Simulation summary

- BN in F-43m, Cu on B's site, charge -1, 1 unpaired electron: HSE06 (remark: rough, as its electronic state depends on the k-points) nearest-neighbor Cu–N distance (2 N atoms) 1.80 Å, interatomic distance r(Cu–N) to the 3rd through 4th closest N atoms 1.80 Å